Computed values

compound & space group & case & functional & remark & result \\
\hline
monoclinic HfO₂ & P2₁/c & C_O–Ca_Hf center, q = -1, S = 1/2, 3-fold coordinated O site with a mean Hf–O distance of 2.08 Å, approximate C1 symmetry & r2SCAN on HSE06 geometries & - & net unpaired spin on all carbon atoms combined 0.71 electrons; net unpaired spin on all calcium atoms combined 0.00 electrons; net unpaired spin on all hafnium atoms combined 0.07 electrons; net unpaired spin on all oxygen atoms combined 0.22 electrons \\
fluorinated monoclinic ZrO2(-111), with 18.0 F per nm² & - & reaction Zr* + 4 F* + 2 CH3OH(g) → Zr vacancy + ZrF2(OCH3)2(g) + 2 HF(g) at a top Zr atom (originally bonded to 6 F; already out on the surface, 6.4 Å from its lattice site), in a rebuilt form of the surface, 1.33 nm² cell & HSE06-D3(BJ)//r2SCAN+rVV10 & r2SCAN+rVV10 missed its lab check on which materials etch; the surface has many rebuilt forms, and lower ones may exist; the surface is metastable, as it has a lower form & overall reaction energy per removed atom 3.19 eV \\
homogeneous gas-phase protolytic reaction between TaH(CH₃O)₄ and H₂ producing TaH₂(CH₃O)₃ and CH₃OH & - & - & r2SCAN-D4//ωB97X-D3(BJ) & the same calculation in ωB97M-V missed its lab check on transition metals' reaction enthalpies & molar reaction enthalpy ΔrH at T = 298 K 149.9 kJ mol⁻¹ \\
HCOOH* dissociation into CHOH* + O* on the Rh(111) surface at an acac coverage of 1.3 nm⁻² & - & 1.57 nm² cell, acac: acetylacetonate & rev-vdW-DF2 & the barrier may be too high, as the path starts above the reactants' lowest state & O-C bond length in the transition state (breaking bond) 2.01 Å; magnitude of the TS imaginary frequency with the slab atoms held fixed 400 cm^-1; q_ads(TS), net Bader charge -0.53 e; ZPE correction to the forward barrier -0.03 eV \\
bare AlN(10-10) surface & - & ordered monolayer of the phosphonic acid C6H7O3P (R-PO(OH)2 → RPO3H* + H*, R = phenyl, H* on a surface anion) & r2SCAN+rVV10 on rev-vdW-DF2 geometries & this kind of calculation missed its lab check; at one density or more, protons moved, so the layer isn't quite the equation's product; at one density or more, the molecules pull a cation off the surface, and may etch it & surface density that minimises the energy per adsorbed molecule (2.59, 3.24 and 4.32 compared) 3.24 molecules/nm² \\
amorphous phase of In-Ga-Zn-O with 1:1:2 cation stoichiometry & - & O atom (of those within 4 Å) whose 1s level changes most at an O vacancy (charge +2) & HSE06 on r2SCAN geometries & such values missed their lab check; a learned potential made the glass; some sites aren't minima in HSE06; most sites include a lasting rearrangement of the glass & mean abs(C_Q) of ¹⁷O over 35 sites 3.49 MHz; min abs(C_Q) of ¹⁷O over 35 sites 1.66 MHz; maximum magnitude of the ¹⁷O quadrupolar coupling constant C_Q over 35 sites 6.71 MHz; spread (1 s.d.) in the absolute value of the nuclear quadrupole coupling constant C_Q of ¹⁷O among 35 sites 1.36 MHz; mean magnitude of the ¹⁷O quadrupolar coupling constant C_Q over the 3 sites coordinated by 1 Ga and 2 Zn 4.65 MHz; mean magnitude of the ¹⁷O quadrupolar coupling constant C_Q over the 5 sites coordinated by 1 Ga and 3 Zn 2.64 MHz \\
amorphous Ga-Zn mixed oxide with a molar Ga-to-Zn ratio of 5:1 & - & Ga atom (bonded to 4 O; 3.71 Å from the defect) at an O vacancy (charge 0; the missing O was bonded to 3 Ga and 1 Zn; nearest metals Ga at 1.6 Å, Ga at 1.8 Å, Ga at 2.1 Å, Zn at 2.7 Å and Ga at 3.5 Å) & LAK on r2SCAN geometries & such values missed their lab check; a learned potential made the glass & ⁷¹Ga quadrupolar coupling constant C_Q -32.0 MHz \\
Ca-Nb co-doped m-ZrO₂ (P21/c), 6.25 cat% Ca and 12.5 cat% Nb & - & unstressed, disorder represented by a single Zr₂₆Nb₄Ca₂O₆₄ quasirandom cell & r2SCAN+rVV10 & not checked against measurements & energy relative to the polar o-phase (Pca2_1) -47.3 meV per formula unit \\
hydroxylated α-Al₂O₃(0001) with 15.3 bridging OH/nm² & - & reaction O-H* + Ga2Cl6 → O-Ga2Cl5* + HCl (first ligand exchange), 1.37 nm² slab cell & HSE06-D3(BJ)//r2SCAN+rVV10 & not checked against measurements; a bond of the adsorbed molecule has already changed & E_ads before reaction (negative = bound) -2.73 eV \\
bare TiN(100) surface & - & O atom (in C5O5W; bonded to C, and to Ti of the surface; one of 4 alike) of the adsorbed product of the step W(CO)6 → W(CO)5* + CO*, adsorption density 0.86 nm⁻² & RPBE ΔSCF on r2SCAN+rVV10 geometries & its lab check passed, but had no case like this; the program warned about the relaxation's electronic state; the product may have lower forms & binding energy of the O 1s photoemission line (zero at the Fermi level, calibrated using one measured line) 532.75 eV \\
the reaction CH3CH(CH3)OH* → CH3CH(CH3)O* + H* on Pt(111) & - & - & optB88-vdW//rev-vdW-DF2 & not checked against measurements & reaction energy E_rxn, non-interacting separate adsorbates 0.47 eV \\
zinc-blende ZnSe & F-43m & Au_Zn center, overall spin moment 2 μB when the defect charge is +1, 1 μB when it is 0 & hybrid DFT (HSE06) & such values missed their lab check & ħΩ (charge +1, +1/0 configuration coordinate) 7 meV; energy released on relaxing charge state 0 from the equilibrium geometry of charge state +1 to its own 0.18 eV; Huang–Rhys factor in charge state 0, starting from the geometry of charge state +1 19; ħΩ (charge 0, +1/0 configuration coordinate) 7 meV; 0 K emission peak width (FWHM) for capture of a CBM electron by the +1 charge state 0.12 eV \\